Calculated properties

rock-salt ZrN
functional: optB88-vdW
mean density of states in a window of roughly ±0.4 eV centred on EF: 0.340 states/eV per atom

ordered Sn0.25Ge0.5Si0.25O2 (space group C2/m)
functional: DFT-r2SCAN
conduction-band effective mass: 0.28 m0

ordered Cd0.25Zn0.75Te0.25Se0.75 (space group Pm)
functional: PET-MAD-S 1.6 (machine-learned potential)
formation enthalpy: -0.76 eV/atom

RuRhNiAl3 (space group P4mm)
functional: SevenNet-l3i5 (machine-learned potential)
remark: without LO-TO splitting
highest phonon wavenumber at q = 0 (without LO–TO splitting): 362 1/cm

Ni2Ge (space group P63/mmc), biaxially strained by -2% in the (0001) plane
functional: DFT-r2SCAN
mean density of states in a window of roughly ±0.2 eV centred on EF: 0.574 states/eV per atom
E_strained − E_unstrained: 13.68 meV per atom
average of the two in-plane principal stresses (tension taken as positive): -9.502 GPa

Sc3Bi2 (space group R-3m)
functional: PET-OMat-S (machine-learned potential)
incompressibility: 50 GPa

FeRhAl2 (space group P4/mmm)
functional: MACE-MPA-0 (machine-learned potential)
V/N: 12.6 Å³/atom

CaS3 (space group P-421m)
functional: DFT-r2SCAN
formation enthalpy: -1.11 eV/atom

YNiCdSi2 (space group I-4m2)
functional: MACE-MPA-0 (machine-learned potential)
formation enthalpy: -0.45 eV/atom

ordered GaTe0.5Se0.5 (space group P-6m2)
functional: PET-OMAD-S+D3(BJ) (machine-learned potential)
lowest Γ-point phonon frequency excluding acoustic modes (imaginary reported as negative): 26.34 1/cm

ordered Zr2In0.5Ga0.5 (space group I422)
functional: PET-OMAD-S (machine-learned potential)
remark: without LO-TO splitting
highest phonon wavenumber at q = 0 (without LO–TO splitting): 234 1/cm

SnHgS2 (space group P3m1)
functional: DFT-r2SCAN
remark: doubtful: it relaxed to a cell whose proportions differ from the given one's by over 8%
V/N: 28.1 Å³/atom